crystal, symmetry, theory, result
TlGd(SeO4)2, No. 164, r²SCAN, Se–O nearest-neighbor distance 1.61 angstrom; Gd–O nearest-neighbor distance 2.27 angstrom; Tl–O nearest-neighbor distance 3.09 angstrom
C23H24Cl2CoN5O2P, No. 1, r2SCAN+rVV10, N–H nearest-neighbor distance 1.04 angstrom; H–C nearest-neighbor distance 1.08 angstrom; C–O nearest-neighbor distance 1.24 angstrom; N–C nearest-neighbor distance 1.33 angstrom; shortest N–N distance 1.36 angstrom; shortest C–C distance 1.38 angstrom
K4U3PuS8, No. 166, r2SCAN+rVV10, U–S nearest-neighbor distance 2.82 angstrom; Pu–S nearest-neighbor distance 2.83 angstrom; K–S nearest-neighbor distance 3.17 angstrom
BaAg10Zn2, No. 69, r²SCAN, Ag–Zn nearest-neighbor distance 2.69 angstrom; shortest Ag–Ag distance 2.70 angstrom; Ba–Ag nearest-neighbor distance 3.40 angstrom
NaPtNpO6, P-31c, r²SCAN, Pt–O nearest-neighbor distance 2.01 angstrom; Np–O nearest-neighbor distance 2.03 angstrom; Na–O nearest-neighbor distance 2.38 angstrom
Sc7Zr, No. 25, r²SCAN, Sc–Zr nearest-neighbor distance 3.19 angstrom; shortest Sc–Sc distance 3.20 angstrom
SrReF6, No. 148, r²SCAN, Re–F nearest-neighbor distance 1.96 angstrom; Sr–F nearest-neighbor distance 2.42 angstrom
La2AuAl3, Fmmm, r²SCAN, shortest Al–Al distance 2.61 angstrom; Au–Al nearest-neighbor distance 2.63 angstrom; La–Al nearest-neighbor distance 3.32 angstrom; La–Au nearest-neighbor distance 3.33 angstrom
K3SiH7, No. 12, r²SCAN, Si–H nearest-neighbor distance 1.60 angstrom; K–H nearest-neighbor distance 2.57 angstrom
YScRuPd, No. 216, r²SCAN, Sc–Ru nearest-neighbor distance 2.89 angstrom; Y–Pd nearest-neighbor distance 2.89 angstrom; Y–Ru nearest-neighbor distance 2.89 angstrom
Sr2MgPt4Ge3, No. 115, r²SCAN, Pt–Ge nearest-neighbor distance 2.50 angstrom; Mg–Pt nearest-neighbor distance 2.61 angstrom; Sr–Pt nearest-neighbor distance 3.33 angstrom
Tl3La2AcS6, No. 12, r2SCAN+rVV10, La–S nearest-neighbor distance 2.90 angstrom; Ac–S nearest-neighbor distance 2.97 angstrom; Tl–S nearest-neighbor distance 3.22 angstrom
Tl2FeSbF6, No. 11, r2SCAN+U+rVV10, Fe–F nearest-neighbor distance 1.97 angstrom; Sb–F nearest-neighbor distance 2.16 angstrom; Tl–F nearest-neighbor distance 2.58 angstrom
ScMgAuSn, Pmmm, r²SCAN, Mg–Au nearest-neighbor distance 2.98 angstrom; Sc–Sn nearest-neighbor distance 2.98 angstrom
C18H16Br2N4, No. 14, r2SCAN+rVV10, C–H nearest-neighbor distance 1.08 angstrom; C–N nearest-neighbor distance 1.29 angstrom; shortest C–C distance 1.38 angstrom; C–Br nearest-neighbor distance 1.90 angstrom
Li2BeGeSe4, I-4, r²SCAN, Be–Se nearest-neighbor distance 2.24 angstrom; Ge–Se nearest-neighbor distance 2.37 angstrom; Li–Se nearest-neighbor distance 2.54 angstrom